Computed values

HSE predicts that Mg8SiGe3O16 (Pm) (remark: doubtful: it includes the strain energy of another functional's geometry) has an energy relative to the composition-weighted average of Mg2SiO4 and Mg2GeO4 in their Pnma forms of 2.469 meV atom⁻¹.
MS-PBEl predicts that the (100) surface of magnesium lanthanum tin germanide Mg2LaSnGe (I4mm) (film 13.2 angstroms in thickness) has an electron work function of 3.60 eV.
r²SCAN gives a Cu(Pt)[0] center (next to 2 Cu and 10 Pt) in L13 Pt3Cu (Pt-rich environment, 32 atoms per supercell) a formation enthalpy of 0.62 eV.
TPSS predicts that a Va(Ti)[0] center (site 2 of 2) in titanium vanadium molybdenum nitride Ti2VMo5N4 (Pmm2) (24-atom supercell, elemental reference states) (remark: doubtful: it includes the strain energy of another functional's geometry) has a formation enthalpy of 3.75 eV.